With r²SCAN on r²SCAN+rVV10 geometries, we obtain for a Mo atom (bonded to 6 C) of intact adsorbed Mo(CO)6 on O(2×1)/Mo(110) with threefold-hollow adsorption at θ_O = 0.5 (coverage 0.89 × 10¹⁴ cm⁻²) (remark: at best metastable, as a reacted form is lower) a Bader charge of Mo (ground state) of 1.40 e, a Bader charge of Mo (with the core hole, counting its charge) of 1.09 e and an adsorbate's gain of Bader electrons with the core hole (which overstates the charge transfer) of 0.71.